Simulation summary

Q: What does optB88-vdW//r²SCAN+rVV10 give for the reaction [CHO2]* + HfCl4 → Cl* + [CHO2]HfCl3 at a full inhibitor layer of HCOOH (bound by HCOOH + OH* → CHO2* + H2O; 4.1 per nm²), less one molecule per cell, on amorphous SiO2 film surface with an areal OH density of 4.1/nm² (slab cell with a surface area of 1.45 nm²) (remark: not checked against measurements; an unconfirmed saddle; one patch of a glass that a learned potential made; the slab has a lower form)?
A: The transition-state level, with the zero of energy at the separated reactants is -0.40 eV and the activation energy from the adsorbed state is 0.65 eV.